{"compound": "near-interface V_Ga for SiO2 on polar-face GaN", "system": "5.9 Å into the GaN from interface 1 (Ga-face (0001) GaN against SiO2), site bonded to 4 N", "method": "HISS", "remark": "one site in one model; the defect moves or rebonds away from this site; not converged with the cell's size; an unsure charge correction; the same calculation in HSE06 missed its lab check", "transition level above valence band of GaN (+4/+3) [eV]": 0.56, "transition level above valence band of GaN (+3/+2) [eV]": 1.51}
{"compound": "a Si dangling bond (backed by three N) with As in place of the Si near the interface of Si3N4 on the polar faces of GaN", "system": "1.0 Å into the amorphous Si3N4 from interface 2, the N face, (000-1), of GaN against Si3N4", "method": "HSE06 hybrid DFT", "remark": "one site in one model; one charge is only metastable; this method missed its lab check", "transition level above valence band of GaN (0/-1) [eV]": 3.36}
{"compound": "a Ga vacancy near the interface of pseudomorphic Al0.5Ga0.5N on GaN(0001)", "system": "3.6 Å into the GaN from interface 1, the Ga face, (0001), of GaN against Al0.5Ga0.5N, at a site bonded to 4 N", "method": "HSE06 hybrid DFT", "remark": "one site in one model; a metastable level; a broken-symmetry spin state; this method missed its lab check", "transition level above valence band of GaN (+1/0) [eV]": 0.70, "transition level below conduction band of GaN (+1/0) [eV]": 2.51, "transition level above valence band of Al0.5Ga0.5N (+1/0) [eV]": 1.12, "transition level below conduction band of Al0.5Ga0.5N (+1/0) [eV]": 3.03}
{"compound": "N vacancy plus H close to the interface between Al2SiO5 and the (0001) face of GaN", "system": "at a depth of 0.8 Å in GaN, measured from interface 2 between its N face (000-1) and Al2SiO5", "method": "TASK", "remark": "one site in one model; a metastable level in HSE06; the passivant doesn't stay bonded at the defect; includes a wider rearrangement of the stack; its depth differs with its charge; the same calculation in HSE06 missed its lab check", "transition level above valence band of GaN (+2/+1) [eV]": 2.39}